crystal, symmetry, theory, remark, mixing energy relative to AgGaS₂ and AgInS₂ in the R3̄m structure [meV atom⁻¹]
monoclinic Ga₂InAg₃S₆, C2/m, rVV10, doubtful: it includes the strain energy of another functional's geometry, 6.328